DFT results

Formula; Symmetry; System; Theory; Remark; Result; measured
Ag3Ba2SrAsSb2; Amm2; -; TASK; -; theoretical band gap 0.0 eV; -
FeCoPd4Ni5; Cm; +1.5% biaxial strain in the (001) plane; HSE06; -; theoretical band gap 0.0 eV; -
Ba2ZnAl; Imm2; -1.5% biaxial strain in the (100) plane; MACE-MPA-0 (machine-learned potential); -; volume 32 Å³ per atom; -
AlGaS2Te; P4_3; -; PBEsol; -; "transverse speed of sound in a polycrystal 2.282 km/s; elastic Debye temperature 256.7 K"; -
C5N4; R3c; -; PBEsol+D3(BJ); doubtful; hole mass (harmonic mean over directions) 2.731 m_e; -
Sc2CoCrO6; R-3; -; PBEsol; -; magnetic moment 0.3 μB per atom; -
C10H8N2S2; P2_1/c; at 1.5 GPa; GW (G0W0 from r2SCAN); -; theoretical band gap 4.5 eV; -
beta-magnesium pyrovanadate; -; -3% biaxial strain in the (001) plane; HSE06; -; "theoretical smallest direct gap 4.802 eV; energy relative to the unstrained cell 10.77 meV/atom; mean in-plane stress, positive in tension -5.082 GPa"; -
ZrVSb; I4/mmm; -; HSE06; -; bulk modulus 142 GPa; -
IGZO; R3m; -; r²SCAN; -; "lattice constant a 3.319 Å; lattice constant c 25.81 Å; density 6.351 g/cm³; mean distance to the nearest neighbour 1.986 Å; shortest distance from In to its first shell of neighbours 2.191 Å; longest distance from In to its first shell of neighbours 2.197 Å"; InGaZnO4 (amorphous): density = 5.9 g/cm³ (film, X-ray reflectivity)
CdMnS2; Cm; +1% biaxial strain in the (100) plane; PBEsol; doubtful; hole mass (harmonic mean over directions) 0.641 m_e; -
MgHg2S3; Cc; +1.2% uniaxial strain along [010]; HSE06; -; theoretical band gap 1.6 eV; -
Ta2Cr; I4/mmm; -; HSE06; -; "density of states within about 0.2 eV of the Fermi level 0.824 states/eV per atom; mean Fermi velocity 4.281 10⁵ m/s"; -
LuBiO4; P2_1/c; +0.5% uniaxial strain along [001]; HSE06; -; theoretical band gap 2.4 eV; -
Ba4Sn2Sb5; P2/m; -; HISS; -; theoretical band gap 0.0 eV; -
CsCdTlP2; C2/m; -; r²SCAN; -; volume 32 Å³ per atom; -
Pd4SnSb; P4mm; -; r²SCAN; without LO-TO splitting; highest zone-center phonon 199 cm⁻¹; -
Mg2TaS3; P-3m1; -; WC; doubtful: it includes the strain energy of another functional's geometry; formation energy -1.1 eV per atom; -
TaNbVWTe8; Cm; +4.5% biaxial strain in the (100) plane; r2SCAN+rVV10; -; "lattice constant a 27.26 Å; lattice constant b 3.815 Å; lattice constant c 6.588 Å; density 7.640 g/cm³; mean distance to the nearest neighbour 2.777 Å; shortest distance from V to its first shell of neighbours 2.773 Å"; -
Ba2Cu2HfS5; C2/m; -; PBEsol; -; "shear modulus (Hill average) 34.65 GPa; Young's modulus (Hill average) 87.74 GPa; Poisson's ratio (Hill average) 0.266; longitudinal speed of sound in a polycrystal 4.333 km/s; transverse speed of sound in a polycrystal 2.446 km/s; elastic Debye temperature 292.5 K"; -
Hf2SnV2Se10; P-3m1; -; LDA; -; magnetic moment 0.1 μB per atom; -
cesium lithium tungstate; I-4; -; PET-OMat-S (machine-learned potential); doubtful: the cell is unstable against strain in DFT; "elastic constant C11 31.47 GPa; elastic constant C12 13.26 GPa; elastic constant C13 16.73 GPa; elastic constant C33 28.30 GPa; elastic constant C44 -12.54 GPa"; -
MoCuAl2; P4/mmm; -2.4% biaxial strain in the (100) plane; PBEsol; -; volume 14 Å³ per atom; -
TiMoSi6C8; R3m; at 10 GPa; r²SCAN; -; change in volume -4.172 %; -